{"formula": "Hg4ZnSeTe4", "sg": "R3m", "case": "(11-20) surface, 4.5 Å film", "xc": "LDA", "IP [eV]": 5.3}
{"formula": "SnSb2Te4", "sg": "R-3m, no. 166", "case": "two-dimensional structure, 1L", "xc": "rVV10", "IP [eV]": 5.1}
{"formula": "(010)-oriented Al2GeSiO7 surface", "sg": "Cm, no. 8", "case": "film thickness 11.8 Å", "xc": "LDA", "IP [eV]": 7.4}
{"formula": "GaB3N3As", "sg": "Cm", "case": "sheet, 1 layer", "xc": "HSE06@PBE", "remark": "doubtful", "IP [eV]": 3.8}
{"formula": "(001)-oriented WTiO4 surface", "sg": "P2_1/c, no. 14", "case": "film thickness 9.9 Å", "xc": "PBEsol+U", "IP [eV]": 5.0}
{"formula": "WS2", "case": "sheet", "xc": "HSE06", "IP [eV]": 6.2}
{"formula": "(0001)-oriented rhombohedral In2O3 surface", "case": "film thickness 9.8 Å", "experiment": "In2O3 (Ia-3): ionisation energy 8.15 eV", "xc": "PBE", "IP [eV]": 6.4}
{"formula": "(100)-oriented BaZnAsF surface", "sg": "P4/nmm, no. 129", "case": "film thickness 4.2 Å", "xc": "PBEsol", "IP [eV]": 3.9}
{"formula": "(110)-oriented zinc-blende SnC surface", "sg": "F-43m, no. 216", "case": "H-capped slab of thickness 8.9 Å", "xc": "HSE06@PBE", "IP [eV]": 5.0}
{"formula": "(11-20)-oriented hexagonal perovskite CsMgCl3 surface", "case": "film thickness 14.9 Å", "xc": "PBEsol", "IP [eV]": 6.5}
{"formula": "(10-10)-oriented wurtzite BP surface", "case": "film thickness 5.5 Å", "xc": "PBE+D3(BJ)", "IP [eV]": 5.4}
{"formula": "(010)-oriented BiInS3 surface", "sg": "P2_1/m, no. 11", "case": "film thickness 5.8 Å", "xc": "optB88-vdW", "IP [eV]": 5.5}
{"formula": "(10-10)-oriented B8 MgTe surface", "case": "film thickness 14.5 Å", "xc": "r²SCAN", "IP [eV]": 5.9}
{"formula": "(110)-oriented ZrSiO4 surface", "sg": "I4_1/amd, no. 141", "case": "film thickness 9.4 Å", "xc": "RPBE", "IP [eV]": 7.6}
{"formula": "(11-20)-oriented ordered Hg0.8Zn0.2Se surface", "sg": "R3m, no. 160", "case": "film thickness 4.3 Å", "xc": "PBEsol", "IP [eV]": 5.4}
{"formula": "(11-20)-oriented PbCdSSe surface", "sg": "R3m, no. 160", "case": "film thickness 8.3 Å", "xc": "HSE06@PBE", "IP [eV]": 5.4}
{"formula": "SnSiO4", "sg": "I41/amd", "case": "(110) surface, 4.6 Å film", "xc": "PBE", "IP [eV]": 7.9}
{"formula": "MgZnO2", "sg": "C2/m", "case": "(010) surface, 4.5 Å film", "xc": "HSEsol", "IP [eV]": 5.3}
{"formula": "SrBiS2F", "sg": "P4/nmm, no. 129", "case": "two-dimensional structure, 1L", "xc": "rev-vdW-DF2", "IP [eV]": 5.4}
{"formula": "(100)-oriented LiBeAs surface", "sg": "P4/nmm, no. 129", "case": "film thickness 3.7 Å", "xc": "PBE", "IP [eV]": 3.9}
{"formula": "Sn3SSe5", "case": "sheet", "xc": "PBE+D3(BJ)", "remark": "doubtful", "IP [eV]": 5.9}
{"formula": "(100)-oriented TaAs surface", "sg": "I4_1md, no. 109", "case": "film thickness 3.5 Å", "xc": "PBEsol", "IP [eV]": 5.0}
{"formula": "CoAuC2Se2", "sg": "Pc", "case": "(010) surface, 5.6 Å film", "xc": "r2SCAN+rVV10", "IP [eV]": 4.8}
{"formula": "(11-20)-oriented ordered Sc0.25Al0.75N surface", "sg": "P3m1, no. 156", "case": "film thickness 4.8 Å", "xc": "HSE06", "IP [eV]": 5.4}